Simulation summary

formula, space group, case, functional, remark, result
ordered Sr0.5Ca0.5Rh2Sn2, "Cmmm, no. 65", -, PBEsol, -, lowest optical phonon at the zone centre (negative if imaginary) 49.47 cm⁻¹
NaLiZnSe2, "P3m1, no. 156", -, PBEsol, -, lowest optical phonon at the zone centre (negative if imaginary) 76.09 cm⁻¹
LaNiO2, P4/mmm, -1.6% biaxial strain in the (001) plane, r²SCAN, doubtful, lowest optical phonon at the zone centre (negative if imaginary) 80.87 cm⁻¹
Cr2InB, "P63/mmc, no. 194", on the lattice of Cr2AlB, PET-OMat-S (machine-learned potential), -, lowest optical phonon at the zone centre (negative if imaginary) 85.69 cm⁻¹
RaAlInTe4, "I222, no. 23", -1.2% uniaxial strain along [100], r²SCAN, -, lowest optical phonon at the zone centre (negative if imaginary) 23.85 cm⁻¹
ordered Hg0.5Mg0.5S0.25Te0.5Se0.25, "Amm2, no. 38", -, PBEsol, -, lowest optical phonon at the zone centre (negative if imaginary) 20.12 cm⁻¹
2-manganese tetraphosphide, -, "+2% biaxial strain in the (010) plane, other dimensions held", PBEsol, -, lowest optical phonon at the zone centre (negative if imaginary) 161.3 cm⁻¹
Ca2C3, "Pnnm, no. 58", -, r²SCAN, -, lowest optical phonon at the zone centre (negative if imaginary) 51.99 cm⁻¹; mean electronic relative permittivity 5.592; long-wavelength refractive index (mean over directions) 2.365
Sn2PtS3Se3, "Cm, no. 8", -, r2SCAN+rVV10, -, lowest optical phonon at the zone centre (negative if imaginary) 54.65 cm⁻¹
ScCo2Zr, "Fm-3m, no. 225", -, PBEsol, -, lowest optical phonon at the zone centre (negative if imaginary) 156.7 cm⁻¹
KLiHgF6, "P312, no. 149", -, HSE06, -, lowest optical phonon at the zone centre (negative if imaginary) -733.8 cm⁻¹
La2Pt4ZnAg3, "C222, no. 21", -1% biaxial strain in the (100) plane, r²SCAN, -, lowest optical phonon at the zone centre (negative if imaginary) 40.93 cm⁻¹
Ca3BiBrCl2, "P4/mmm, no. 123", -, r²SCAN, -, lowest optical phonon at the zone centre (negative if imaginary) -33.08 cm⁻¹; mean electronic relative permittivity 4.422; long-wavelength refractive index (mean over directions) 2.103; birefringence (extraordinary less ordinary index) -0.050
Y2SiS, "R-3m, no. 166", -, r²SCAN, -, lowest optical phonon at the zone centre (negative if imaginary) 130.9 cm⁻¹
InGa2BSb3P, "Cm, no. 8", -, PET-OMAD-S (machine-learned potential), -, lowest optical phonon at the zone centre (negative if imaginary) 28.04 cm⁻¹
Hf3Si2, "P4/mbm, no. 127", -0.5% biaxial strain in the (001) plane, PET-OMat-S (machine-learned potential), -, lowest optical phonon at the zone centre (negative if imaginary) 98.29 cm⁻¹
SrZrSO6, P312, -, MACE-MPA-0 (machine-learned potential), -, lowest optical phonon at the zone centre (negative if imaginary) 68.00 cm⁻¹
Zr2CuSn, P4/mmm, on the lattice of Ti2CuSn, r²SCAN, -, lowest optical phonon at the zone centre (negative if imaginary) 152.1 cm⁻¹
MgIrSb, "F-43m, no. 216", -, PBEsol, -, lowest optical phonon at the zone centre (negative if imaginary) 153.5 cm⁻¹
Nb3Pd2, "I4/mmm, no. 139", -, HSEsol, -, lowest optical phonon at the zone centre (negative if imaginary) 86.50 cm⁻¹
tetragonal platinum monosulfide, -, "-1.5% uniaxial strain along [100], other dimensions held", CHGNet 0.3.0 (machine-learned potential), -, lowest optical phonon at the zone centre (negative if imaginary) -151.0 cm⁻¹
ordered In0.25Ga0.25Al0.5Sb, "P-4m2, no. 115", -, PET-OMAD-S+D3(BJ) (machine-learned potential), -, lowest optical phonon at the zone centre (negative if imaginary) 39.44 cm⁻¹; mean lattice thermal conductivity at 300 K 11.36 W/(m K); lattice thermal conductivity across the c axis at 300 K 12.66 W/(m K); lattice thermal conductivity along the c axis at 300 K 8.754 W/(m K); mean lattice thermal conductivity at 300 K with a single isotope of each element 11.46 W/(m K)
TlSbTeO6, P312, -2% biaxial strain in the (0001) plane, r²SCAN, -, lowest optical phonon at the zone centre (negative if imaginary) 46.06 cm⁻¹; mean electronic relative permittivity 3.430; long-wavelength refractive index (mean over directions) 1.852; birefringence (extraordinary less ordinary index) -0.061
beta-barium hexafluorozirconate, -, +3% biaxial strain in the (001) plane, HSE06, -, lowest optical phonon at the zone centre (negative if imaginary) 10.98 cm⁻¹
Sr2ZnSbBi, "Pmmn, no. 59", -, PBEsol, -, lowest optical phonon at the zone centre (negative if imaginary) 36.53 cm⁻¹
Hf3MnP4, "P3m1, no. 156", -, r²SCAN, -, lowest optical phonon at the zone centre (negative if imaginary) 88.44 cm⁻¹
Mg5S3SeTe, Imm2, +4.5% shear strain between [100] and [010], PBEsol, -, lowest optical phonon at the zone centre (negative if imaginary) 44.09 cm⁻¹; mean electronic relative permittivity 4.663; long-wavelength refractive index (mean over directions) 2.159
Zr3S2Se4, R3, -, GFN1-xTB (tight binding), doubtful: it relaxed to a cell whose proportions differ from the given one's by over 8%, lowest optical phonon at the zone centre (negative if imaginary) 48.21 cm⁻¹
magnesium indium selenide (MgIn2Se4), "I-42m, no. 121", "+1.6% biaxial strain in the (110) plane, other dimensions held", PBEsol, -, lowest optical phonon at the zone centre (negative if imaginary) 62.25 cm⁻¹
ordered RbLiTe0.5Se0.5, "Imma, no. 74", +2% uniaxial strain along [001], PBEsol, -, lowest optical phonon at the zone centre (negative if imaginary) 55.48 cm⁻¹; mean electronic relative permittivity 4.404; long-wavelength refractive index (mean over directions) 2.099
TaW2CN2, "C2, no. 5", at 5 GPa, PBEsol, -, lowest optical phonon at the zone centre (negative if imaginary) 193.6 cm⁻¹
Mn2OsSi, "Pmmm, no. 47", -1.2% biaxial strain in the (100) plane, PBEsol, doubtful, lowest optical phonon at the zone centre (negative if imaginary) 123.7 cm⁻¹